First-principles data

## freestanding Hf0.5Zr0.5O2 membrane with (001) faces and 6 cation layers, derived from the monoclinic P21/c polymorph, interleaved Hf and Zr planes, top and bottom surfaces each with 1 HCl adsorbed per 27 Å² cell
HSE06 on r²SCAN+rVV10 geometries results
remark: not checked against measurements; sensitive to the arrangement of H; the k-mesh can miss a band edge
ionisation energy (face with the higher vacuum level): 8.36 eV
ionisation energy (face with the lower vacuum level): 7.66 eV
electron affinity (face with the higher vacuum level): 3.38 eV
electron affinity (face with the lower vacuum level): 2.68 eV
theoretical band gap (counting any surface states): 4.99 eV

## freestanding (100)-oriented antipolar Pbca HfO2 thin film with a thickness of 6 cation layers, clean (2×1) slab, indexed to a 10.0 Å × 5.2 Å × 5.0 Å cell
r²SCAN+rVV10 results
remark: not checked against measurements; the k-mesh can miss a band edge
ionisation energy (mean of both faces): 8.11 eV
electron affinity (mean of both faces): 3.75 eV
theoretical band gap (counting any surface states): 4.36 eV

## freestanding (111)-oriented nonpolar Pbcn ZrO2 thin film with a thickness of 3 cation layers, clean slab, indexed to a 5.0 × 5.6 × 5.2 Å bulk cell
r²SCAN+rVV10 results
remark: not checked against measurements; the Pbcn crystal isn't quite a minimum; the film left that phase as it relaxed, and what it became depends on the search; the k-mesh can miss a band edge
ionisation energy (mean of both faces): 7.14 eV
electron affinity (mean of both faces): 2.79 eV
theoretical band gap (counting any surface states): 4.35 eV

## free-standing wurtzite (P6_3mc) AlN(0001) slab with 6 cation layers, (2×2) surface cell of 33 Å², F⁻ added to the positive face and H⁺ to the negative face, 2 of each
r²SCAN+rVV10 results
remark: not checked against measurements; sensitive to the arrangement of H; the k-mesh can miss a band edge
ionisation energy (polarization's positive face): 5.57 eV
ionisation energy (polarization's negative face): 5.06 eV
electron affinity (polarization's positive face): 4.49 eV
electron affinity (polarization's negative face): 3.98 eV
theoretical band gap (counting any surface states): 1.08 eV

## free-standing (110) film of 5 cation layers cut from zinc blende (F-43m) GaN, clean slab, indexed to a 4.5 × 4.5 × 4.5 Å bulk cell
r²SCAN+rVV10 results
remark: the same calculation in HSE06 missed its lab check; the k-mesh can miss a band edge
ionisation energy (from the bulk band edge, mean of both faces): 6.25 eV

## a free-standing (001) film of 8 cation layers cut from α-PbO2-type (Pbcn) GeO2, indexed on a 4.3 × 5.3 × 4.8 Å cell, bare
one-shot HSE06 on r²SCAN+rVV10 orbitals and geometries results
remark: not checked against measurements; the k-mesh can miss a band edge
ionisation energy (mean of both faces): 8.80 eV
electron affinity (mean of both faces): 4.84 eV
theoretical band gap (counting any surface states): 3.96 eV